DFT results

* PtCoSi4 (P4/mmm): r²SCAN near-Fermi-level density of states (DOS, window half-width ≈ 0.2 eV) 0.203 states/eV per atom
* ZrSe2 (Fm-3m): GGA-PBE (remark: doubtful) near-Fermi-level density of states (DOS, window half-width ≈ 0.2 eV) 0.472 states/eV per atom
* B27 TiSi, at a pressure of 20 GPa: optB88-vdW near-Fermi-level density of states (DOS, window half-width ≈ 0.2 eV) 0.270 states/eV per atom
* LiEuHfWO6 (F-43m): GGA-PBEsol (remark: doubtful) near-Fermi-level density of states (DOS, window half-width ≈ 0.2 eV) 0.303 states/eV per atom, spin polarization P close to the Fermi level 29.70 %
* Sr2TiRuO6 (P4/mmm), +3% strain along the [100] axis, no transverse cell relaxation: GGA-PBE near-Fermi-level density of states (DOS, window half-width ≈ 0.2 eV) 0.379 states/eV per atom, E_strain 8.914 meV/atom, tension-positive uniaxial stress 7.974 GPa
* NaGaS2 (P-6m2), lattice fixed to that of InGaS2: PBE+rVV10L near-Fermi-level density of states (DOS, window half-width ≈ 0.2 eV) 0.636 states/eV per atom
* TiPtNi2Si4 (Pm), at a pressure of 10 GPa: r²SCAN (remark: doubtful: the average over energy may be far from the value at the Fermi level itself, and can even change the other way) near-Fermi-level density of states (DOS, window half-width ≈ 0.2 eV) 0.503 states/eV per atom
* ZrTe (P-6m2), +1.5% isotropic strain within the (0001) plane: revPBE (remark: doubtful) near-Fermi-level density of states (DOS, window half-width ≈ 0.2 eV) 0.179 states/eV per atom